{"formula": "SiF3CH3(ads) on NbSi2(10-12) with Si termination", "xc": "r²SCAN+rVV10//rev-vdW-DF2", "remark": "the same calculation in rev-vdW-DF2 missed its lab check", "E_ads (negative if bound) [eV]": -0.33, "reaction energy of formation from gaseous CH4, SiH4, HF and H2 [eV]": -4.45}
{"formula": "isolated neutral Be–Ar diatomic system", "case": "pair energy minus the sum of the isolated-atom energies, lowest state found", "xc": "scalar-relativistic CCSD(T)", "remark": "not checked against measurements", "V(r = 0.3 Å) [eV]": 810.2, "V(r = 0.35 Å) [eV]": 568.9, "V(r = 0.4 Å) [eV]": 409.9, "V(r = 0.45 Å) [eV]": 303.6, "V(r = 0.5 Å) [eV]": 231.5, "V(r = 0.6 Å) [eV]": 146.1}
{"formula": "dissociation of an isolated H2O molecule into OH and H⁻ upon capture of a free electron", "xc": "ωB97M-V//ωB97X-D3(BJ)", "remark": "not checked against measurements", "thermodynamic threshold energy at 0 K [eV]": 4.23}
{"formula": "gaseous Ru(C5Me5)(C10H11) (C10H11 has SMILES [CH2-]C(C)=Cc1ccccc1)", "case": "from the crystal with space group P21/c, 4 formula units per primitive cell", "xc": "rev-vdW-DF2", "dipole moment μ [D]": 2.04, "average Ru-C bond distance [Å]": 2.209}
{"formula": "low-density amorphous InGaZnO4 (5.53 g/cm³)", "case": "In atom (bonded to 6 O; 3.94 Å from the defect) at an O vacancy (charge +2; the missing O was bonded to 3 In and 1 Ga; nearest metals Ga at 2.1 Å, In at 2.3 Å, In at 2.6 Å, In at 2.6 Å and Ga at 3.3 Å)", "xc": "LAK on r²SCAN geometries", "remark": "such values missed their lab check, which had only other elements; a learned potential made the glass; includes a lasting rearrangement of the glass", "¹¹⁵In NMR quadrupolar coupling parameter C_Q [MHz]": 130}
{"formula": "reaction cyclo[C(C(C)(CH2))CCC(CH2)CHCH]* → cyclo[C(CH2)CCCCHCH]* + CH2CC* on Ru(10-15)", "xc": "r²SCAN+rVV10//rev-vdW-DF2", "remark": "the same calculation in rev-vdW-DF2 missed its lab check", "energy barrier for the surface reaction from the adsorbed initial state [eV]": 1.57}
{"formula": "TaF3⁺ + OH⁻ channel in the electron-impact ion-pair dissociation of gas-phase TaF3(OH)", "xc": "CCSD(T)//ωB97X-D3(BJ)", "remark": "not checked against measurements", "thermodynamic threshold energy at 0 K [eV]": 11.14}
{"formula": "Mo5Si3", "sg": "I4/mcm", "case": "jump of one host Mo atom into a neighboring Mo vacancy, 2.45 Å jump with fractional vector 0, 0, -0.5, from the 4b Mo site to an equivalent one", "xc": "DFT-r2SCAN", "remark": "not checked against measurements", "saddle-point energy relative to the initial state [eV]": 2.11}
{"formula": "O_i in the W(110)/a-HfO2/W(110) stack with 6.2 excess O per nm²", "case": "interface 1, 1.3 Å from the electrode's surface plane, 8.8×10¹³ /cm²", "xc": "DFT-HSE06", "remark": "one site in one model; includes a wider rearrangement of the stack; not checked against measurements", "defect formation energy for electrons exchanged with the electrode Fermi level, with respect to O2 molecules [eV]": -3.74}
{"formula": "isolated neutral V–Mn diatomic system", "case": "pair energy minus the sum of the isolated-atom energies, lowest state found", "xc": "scalar-relativistic r²SCAN", "remark": "not checked against measurements; r2SCAN's free V atom has a configuration that isn't the lowest in CCSD(T)", "V(r = 0.8 Å) [eV]": 149.8, "V(r = 0.9 Å) [eV]": 83.93, "V(r = 1 Å) [eV]": 46.58, "V(r = 1.1 Å) [eV]": 24.43, "V(r = 1.2 Å) [eV]": 11.50, "V(r = 1.3 Å) [eV]": 4.407}
{"formula": "RuAl", "sg": "Pm-3m", "case": "Mn on Ru's site, rich limits set by the pure elements or spontaneous vacancies, ignoring other compounds", "xc": "DFT-r2SCAN", "remark": "not checked against measurements", "defect formation energy of dissolved Mn, Ru-rich chemical potentials, bulk Mn reference [eV]": 0.00, "defect formation energy of dissolved Mn, Al-rich chemical potentials, bulk Mn reference [eV]": -1.43}
{"formula": "CF3CO adsorbed on Ir(211)", "xc": "optB88-vdW//rev-vdW-DF2", "remark": "the same calculation in rev-vdW-DF2 missed its lab check", "reaction energy of formation from gaseous H2O, CH4, HF and H2 [eV]": 2.98}